First-principles data

Formula	Space group	Case	Method	Remark	Result
molybdenum	Im-3m	(110)-oriented surface, 6.7 Å thick layer	r2SCAN+D3(BJ)-ATM+SOC	-	mean density of states in a window of roughly ±0.2 eV centred on E_F 0.901 states/eV per atom
cubic elpasolite Rb2KCrF6	-	(110)-oriented surface, 12.7 Å thick layer	PW91	doubtful: it includes the strain energy of another functional's geometry	γ_surf 0.40 J/m²
TaNb3Se8	P2/m	neutral Se-site vacancy (V_{Se}) (site 2 of 4), 24-atom cell, μ_i = μ_i(pure element)	GGA-PBEsol	-	E_form 3.01 eV
hafnium titanate	C2/m	(100)-oriented surface, 12.2 Å thick layer	GGA-PBE	-	γ_surf 1.43 J/m²
ferruccite (sodium tetrafluoroborate)	Cmcm	(001)-oriented surface, 10.4 Å thick layer	SevenNet-l3i5 (machine-learned potential)	-	γ_surf 0.16 J/m²
Mg4SiGe	R-3m	(11-20)-oriented surface, 9.0 Å thick layer	GGA-PBE	-	valence band maximum below the vacuum level 3.85 eV
Ca2Si2As3Br3	Cm	(010)-oriented surface, 8.2 Å thick layer	GGA-PBEsol	-	valence band maximum below the vacuum level 5.38 eV
Ge2SnN4	R3m	-	r²SCAN	-	m_e* 0.16 mₑ
BaSrPI	R3m	neutral Sr-on-Ba antisite (Sr_{Ba}), supercell size: 28 atoms	GGA-PBEsol	-	average nearest-neighbor outward relaxation at the defect site -0.039 angstrom; greatest distance moved by any host atom 0.106 angstrom
HfNbC2	R-3m	Nb-site Mo (Mo_{Nb}), 1 out of 7	AM05	doubtful: it includes the strain energy of another functional's geometry	energy of substitution 1.19 eV
Sn2PtS2Se4	Cm	-	PBE+D3(BJ)	doubtful: the gap is so narrow that the bands may be inverted	m_e* 0.34 mₑ
HfZrCN	R3m	neutral N-on-C antisite, under +2% of biaxial strain in the (0001) plane, 28-atom cell, from the pure elements	GGA-PBE	-	E_form -1.51 eV
CdH2O2	P-3m1	sheet, 2 layers	DFT-LDA	-	E_vac − E_CBM 2.59 eV
SrCo2As2	I4/mmm	(101) surface, 7.4 Å film	DFT-LDA	-	net magnetization 0.00 μB per atom
V2Mo8Ge3Si3	C2	-	r²SCAN	-	a 10.84 angstrom; unit-cell edge length b 9.720 angstrom; unit cell dimension c 4.844 angstrom; ρ 8.513 g/cm³; average nearest-neighbor distance 2.522 angstrom; lattice parameter β (conventional cell) 116.5 °
Sn3ZnO4	Pm-3m	-	MACE-MPA-0 (machine-learned potential)	-	VRH shear modulus G 6.78 GPa; isotropic Young's modulus in the Voigt–Reuss–Hill (VRH) scheme 19.88 GPa; c11 120.9 GPa; c12 88.42 GPa; c44 3.42 GPa; ω_max(Γ) of the simulation cell 125.0 cm-1